When Cu substituting for Mo at the (112)[1-10] symmetric tilt grain boundary in C11b MoSi2 (substituting on the most open Mo site, one solute atom per 0.82 nm²) is calculated with DFT-r2SCAN (remark: not checked against measurements), the segregation energy from substitutional solution in the MoSi2 bulk (negative when the solute is bound) is -0.29 eV.